Simulation summary

At the r2SCAN level, Ni3P (Pnma) shows an average Bader volume per Ni atom of 10.5 Å^3 and an average Bader volume per P atom of 12.0 Å^3.

At the r²SCAN+rVV10 level, Tl2U2Se5 (Cmce) shows an average Bader volume per Tl atom of 31.1 Å^3, an average Bader volume per U atom of 20.1 Å^3 and an average Bader volume per Se atom of 29.5 Å^3.

According to r2SCAN, CaNi2GeN (Cmcm) has an average Bader volume per Ca atom of 11.9 Å^3, an average Bader volume per Ni atom of 12.9 Å^3, an average Bader volume per Ge atom of 17.1 Å^3 and an average Bader volume per N atom of 13.1 Å^3.

According to r²SCAN+rVV10, CsK2Cu3P2 (R-3m) has an average Bader volume per Cs atom of 34.9 Å^3, an average Bader volume per K atom of 20.1 Å^3, an average Bader volume per Cu atom of 18.8 Å^3 and an average Bader volume per P atom of 29.9 Å^3.

At the r2SCAN level, Mg3MnCo8 (R3m) shows an average Bader volume per Mg atom of 5.5 Å^3, an average Bader volume per Mn atom of 13.6 Å^3 and an average Bader volume per Co atom of 15.7 Å^3.

At the r2SCAN level, ZrTaAl2 (Pnma) shows an average Bader volume per Zr atom of 16.0 Å^3, an average Bader volume per Ta atom of 21.4 Å^3 and an average Bader volume per Al atom of 17.9 Å^3.

At the r2SCAN level, Lu6FeSb2 (P-62m) shows an average Bader volume per Lu atom of 19.3 Å^3, an average Bader volume per Fe atom of 32.4 Å^3 and an average Bader volume per Sb atom of 38.8 Å^3.

At the r2SCAN level, WCo3Ni4 (I4/mmm) shows an average Bader volume per W atom of 13.2 Å^3, an average Bader volume per Co atom of 10.8 Å^3 and an average Bader volume per Ni atom of 11.0 Å^3.

At the r2SCAN level, CaCo2SiC (Cmcm) shows an average Bader volume per Ca atom of 11.4 Å^3, an average Bader volume per Co atom of 12.8 Å^3, an average Bader volume per Si atom of 15.1 Å^3 and an average Bader volume per C atom of 12.5 Å^3.

According to r2SCAN, Mg17In12 (I-43m) has an average Bader volume per Mg atom of 10.7 Å^3 and an average Bader volume per In atom of 40.8 Å^3.

According to r²SCAN+rVV10, Cs2TlSbBr6 (P2_1/c) has an average Bader volume per Cs atom of 40.4 Å^3, an average Bader volume per Tl atom of 30.4 Å^3, an average Bader volume per Sb atom of 20.3 Å^3 and an average Bader volume per Br atom of 41.7 Å^3.

According to r²SCAN+rVV10, C6H7BrO4 (P-1) has an average Bader volume per C atom of 7.0 Å^3, an average Bader volume per H atom of 5.6 Å^3, an average Bader volume per O atom of 16.9 Å^3 and an average Bader volume per Br atom of 35.0 Å^3.

According to r2SCAN, Sr2Pd4AuSn3 (P-4m2) has an average Bader volume per Sr atom of 19.4 Å^3, an average Bader volume per Pd atom of 23.4 Å^3, an average Bader volume per Au atom of 24.8 Å^3 and an average Bader volume per Sn atom of 23.7 Å^3.

According to r2SCAN, Ca2Pt2InSn3 (Cm) has an average Bader volume per Ca atom of 14.2 Å^3, an average Bader volume per Pt atom of 27.1 Å^3, an average Bader volume per In atom of 23.6 Å^3 and an average Bader volume per Sn atom of 25.3 Å^3.

At the r2SCAN level, Pd3Au3Zn2 (P-62m) shows an average Bader volume per Pd atom of 15.9 Å^3, an average Bader volume per Au atom of 18.5 Å^3 and an average Bader volume per Zn atom of 10.9 Å^3.

At the r2SCAN level, Sc4HfZr3 (C2/m) shows an average Bader volume per Sc atom of 15.4 Å^3, an average Bader volume per Hf atom of 35.1 Å^3 and an average Bader volume per Zr atom of 30.8 Å^3.

At the r2SCAN level, K3Ta3Si2O13 (P-62m) shows an average Bader volume per K atom of 17.9 Å^3, an average Bader volume per Ta atom of 9.0 Å^3, an average Bader volume per Si atom of 2.7 Å^3 and an average Bader volume per O atom of 14.9 Å^3.

According to r2SCAN, MnAuSb (F-43m) has an average Bader volume per Mn atom of 12.1 Å^3, an average Bader volume per Au atom of 25.0 Å^3 and an average Bader volume per Sb atom of 26.5 Å^3.

At the r2SCAN level, LaNbB4 (P6/mmm) shows an average Bader volume per La atom of 18.6 Å^3, an average Bader volume per Nb atom of 11.5 Å^3 and an average Bader volume per B atom of 9.3 Å^3.

At the r²SCAN+rVV10 level, TlSrO2Br (P2_1/m) shows an average Bader volume per Tl atom of 20.7 Å^3, an average Bader volume per Sr atom of 18.4 Å^3, an average Bader volume per Br atom of 43.0 Å^3 and an average Bader volume per O atom of 17.0 Å^3.

According to r2SCAN, HfSnO4 (I4_1md) has an average Bader volume per Hf atom of 10.0 Å^3, an average Bader volume per Sn atom of 9.9 Å^3 and an average Bader volume per O atom of 13.6 Å^3.

At the r2SCAN level, SrPtH3 (C2/c) shows an average Bader volume per Sr atom of 18.2 Å^3, an average Bader volume per Pt atom of 24.4 Å^3 and an average Bader volume per H atom of 7.5 Å^3.

According to r²SCAN+U+rVV10, Cs3Fe2Br9 (P6_3/mmc) has an average Bader volume per Cs atom of 36.9 Å^3, an average Bader volume per Fe atom of 10.4 Å^3 and an average Bader volume per Br atom of 36.1 Å^3.

According to r2SCAN, KNaS (Pnma) has an average Bader volume per K atom of 22.0 Å^3, an average Bader volume per Na atom of 10.0 Å^3 and an average Bader volume per S atom of 42.8 Å^3.